Calculated properties

PBEsol on HSE06 geometries run on wurtzite AlN, Mg–Mg defect pair (MgAl–MgAl), charge -1, spin 1/2, about Cs symmetry, nucleus: N with 4 Al at 1.88 to 1.90 Å, 2.94 Å from the atom with the most spin, mean of 2 alike finished: ¹⁴N isotropic hyperfine coupling constant = 0.77 MHz, axial part b of the ¹⁴N hyperfine interaction (A∥ = a_iso + 2b) = 1.74 MHz, ¹⁴N nuclear quadrupole coupling constant = 0.19 MHz, ∫(ρ↑ − ρ↓) dV over the atom's Voronoi cell = 0.031 electrons
DD-PBE0 on HSE06 geometries run on wurtzite GaN, Ge–vacancy defect pair (GeGa–VN), charge +1, spin 1/2, about C3v symmetry, nucleus: N with 4 Ga at 1.94 to 1.96 Å, 4.56 Å from the atom with the most spin, mean of 6 alike finished: ¹⁴N isotropic hyperfine coupling constant = 1.06 MHz, axial part b of the ¹⁴N hyperfine interaction (A∥ = a_iso + 2b) = 0.21 MHz, ¹⁴N nuclear quadrupole coupling constant = -0.06 MHz, ∫(ρ↑ − ρ↓) dV over the atom's Voronoi cell = 0.004 electrons
HSE06 run on h-BN (No. 194), Be–C defect pair (BeB–CB), at the measured lattice, charge -1, spin 1/2, about Cs symmetry, nucleus: N with 1 C at 1.42 Å and 2 B at 1.44 to 1.48 Å, 1.42 Å from the atom with the most spin finished: ¹⁴N isotropic hyperfine coupling constant = -8.02 MHz, axial part b of the ¹⁴N hyperfine interaction (A∥ = a_iso + 2b) = 0.55 MHz, ¹⁴N nuclear quadrupole coupling constant = 2.31 MHz, asymmetry parameter of the electric-field-gradient (EFG) tensor = 0.20, ∫(ρ↑ − ρ↓) dV over the atom's Voronoi cell = 0.014 electrons, site-projected net spin of s character (PAW sphere) = -0.003 electrons